Calculations on migration of the Co interstitial in sinoite (Si2N2O) (path: the lowest for long-range travel along one line, charge 0) with HSE06 (remark: a rival form or path lies close; the supercell may bias an open shell's anisotropy; not checked against measurements) yield a rate of change of the diffusion barrier with equibiaxial tensile strain in the (001) plane of -13 meV/% and a strain coefficient of the migration energy under uniaxial tension along [100] of -23 meV/%.